Simulation summary

Formula & Symmetry & Theory & Result \\
\hline
ScHfIr$_2$ & No. 123 & DFT-r2SCAN & B$_0$ 186 GPa \\
BaCaCu$_2$Ga$_2$ & No. 164 & DFT-r2SCAN & width of the photon-energy range with hyperbolic dispersion 0.00 eV; mean imaginary part of the interband dielectric function from 800 to 2500 nm 25 \\
BaNpNbO$_6$ & No. 163 & DFT-r2SCAN & density-of-states mass of conduction electrons 10 mₑ; effective density of states for electrons at T = 300 K 8e+20 per cm³; spacing of the two lowest conduction bands in the spin channel of the CBM 0.00 eV; separation between the spin-up and spin-down conduction band minima 0.61 eV; m$_h$* 7.8 mₑ; valence-band density-of-states effective mass 4.4 mₑ \\
YCo$_2$Al$_2$B & No. 123 & DFT-r2SCAN & logarithmic volume derivative of the magnetic moment 1.65; K 136 GPa \\
Rb2PaUS6 & Fm-3m & r²SCAN+rVV10 shifted to the HSE06 gap & long-wavelength index of refraction 2.71; electronic contribution to the dielectric constant 7.33; n at 589 nm 3.21; direct absorption onset at α = 1 μm⁻¹ 1.68 eV; calculated onset energy in excess of the band gap E$_g$ 0.03 eV; direct absorption onset at α = 10 μm⁻¹ 1.79 eV \\
La$_5$Ni$_6$Al$_{11}$ & No. 65 & DFT-r2SCAN & absorption cross section per particle volume (C$_{abs}$/V) for a small sphere immersed in water, 400 to 700 nm 14 μm²/μm³; absorption cross section per particle volume (C$_{abs}$/V) for a small sphere immersed in water, 700 to 1350 nm 3.7 μm²/μm³ \\
Zr$_2$AsP & No. 194 & DFT-r2SCAN & elastic constant C$_{11}$ 210 GPa; elastic constant C$_{12}$ 87.8 GPa; elastic constant C$_{13}$ 95.3 GPa; elastic constant C$_{33}$ 244 GPa; elastic constant C$_{44}$ 122 GPa \\
ZrFeIn$_5$ & No. 123 & DFT-r2SCAN & mean net atomic charge of Zr from Bader analysis 1.19 e; mean net atomic charge of Fe from Bader analysis -0.09 e; mean net atomic charge of In from Bader analysis -0.22 e \\
Sc$_4$Rh$_5$In & No. 123 & DFT-r2SCAN & real part of the relative permittivity at 633 nm -4.2; imaginary part of the relative permittivity at 633 nm 12 \\
C$_{22}$H$_{12}$F$_8$N$_6$NiO$_2$ & No. 2 & r²SCAN+rVV10 & nearest-neighbour N–H distance 1.02 angstrom; nearest-neighbour C–H distance 1.09 angstrom; nearest-neighbour C–O distance 1.22 angstrom; nearest-neighbour C–N distance 1.29 angstrom; nearest-neighbour C–F distance 1.33 angstrom; nearest-neighbour C–C distance 1.38 angstrom \\
CsK(ClO4)2 & R-3m & DFT-r2SCAN & calculated energy band gap 6.68 eV \\
CsCoAcF$_6$ & No. 74 & r²SCAN+U & magnitude of m$_s$(Co) with SOC 2.63 Bohr magnetons \\
Rb$_2$NiAuO$_4$ & No. 8 & r²SCAN+U & density-of-states mass of conduction electrons 28 mₑ; effective density of states for electrons at T = 300 K 3.7e+21 per cm³; spacing of the two lowest conduction bands in the spin channel of the CBM 0.18 eV; m$_h$* 3.2 mₑ; valence-band density-of-states effective mass 5.8 mₑ; valence band effective density of states N$_v$ at 300 K 3.5e+20 per cm³ \\
TaTe$_2$ & No. 187 & DFT-HSE06 & largest unsigned sphere-projected magnetic moment among tantalum sites 0.44 Bohr magnetons \\
Y$_6$Ga$_2$Al & No. 71 & DFT-r2SCAN & magnetic moment per atom 0.00 Bohr magnetons per atom \\
Al$_2$VO$_5$ & No. 63 & r²SCAN+U shifted to the HSE06 gap & long-wavelength index of refraction 1.97; electronic contribution to the dielectric constant 3.87; n at 589 nm 2.04; long-wavelength birefringence 0.048; 589 nm birefringence 0.066; direct absorption onset at α = 1 μm⁻¹ 2.43 eV \\